{"compound": "Al4P3As", "space_group": "P-4m2, #115", "system": "+2.25% (001) biaxial strain, out-of-plane dimension fixed", "method": "GFN1-xTB (tight binding)", "energy relative to the unstrained structure [meV per atom]": 9.666, "mean in-plane normal stress in the tension-positive convention [GPa]": 2.870}
{"compound": "magnesium metavanadate (MgV2O6)", "space_group": "C2/m, #12", "system": "at p = 8 GPa", "method": "mBJ", "remark": "doubtful", "me* [mₑ]": 1.67}
{"compound": "Ru4PtCu4Al3", "space_group": "Cm", "system": "+1% biaxial strain in the (001) plane", "method": "PBE", "density of states within about 0.4 eV of the Fermi energy [states/eV per atom]": 0.824, "electron spin polarization in an energy window around EF [%]": -2.65, "max. atomic spin moment ms [μ_B]": 0.267, "energy relative to the unstrained structure [meV per atom]": 1.955, "mean in-plane normal stress in the tension-positive convention [GPa]": 2.192}
{"compound": "GeSiO4", "space_group": "Cmmm", "system": "+1.5% shear strain between [001] and [010]", "method": "rigid-ion Morse (force field)", "energy relative to the unstrained structure [meV per atom]": 0.552, "σ_shear [GPa]": 1.367}
{"compound": "HfF2I2", "space_group": "Cmmm", "system": "at 1.5 GPa", "method": "r2SCAN", "theoretical electronic band gap [eV]": 1.63}
{"compound": "rock-salt magnesium selenide", "space_group": "Fm-3m, #225", "system": "-0.75% strain applied along the [110] axis", "method": "PBE", "lowest Γ-point phonon frequency excluding acoustic modes (imaginary reported as negative) [1/cm]": 168.1, "mean electronic dielectric constant ε∞": 6.613, "mean long-wavelength refractive index": 2.572, "measured": "unstrained MgSe (halite type, Fm-3m): refractive index 2.48 (at 589 nm); unstrained MgSe (rock-salt, Fm-3m): electronic permittivity 5.95"}
{"compound": "OsCaS3", "space_group": "I4/mcm, #140", "method": "MACE-MPA-0 (machine-learned potential)", "lowest Γ-point phonon frequency excluding acoustic modes (imaginary reported as negative) [1/cm]": -120.7}
{"compound": "NiCo4Fe5", "space_group": "R-3m, #166", "system": "(0001) plane strained biaxially by +1.5%", "method": "PBEsol", "max. atomic spin moment ms [μ_B]": 2.716, "mean in-plane normal stress in the tension-positive convention [GPa]": 6.425}
{"compound": "Ti2CaSrO6", "space_group": "Cmcm, #63", "method": "PBEsol", "cell volume per atom [A^3/atom]": 11.6}
{"compound": "Zn4Cd3MgO8", "space_group": "Cm, #8", "method": "HSE06", "theoretical direct band gap [eV]": 2.041}
{"compound": "Al2Ni3Ti3", "space_group": "Pm, #6", "method": "WC", "density of states within about 0.2 eV of the Fermi energy [states/eV per atom]": 0.877}
{"compound": "LuH2Cl", "space_group": "P6/mmm, #191", "method": "r2SCAN", "remark": "doubtful: the gap is so narrow that the bands may be inverted", "harmonic average of the effective mass of holes over crystal directions [mₑ]": 0.098}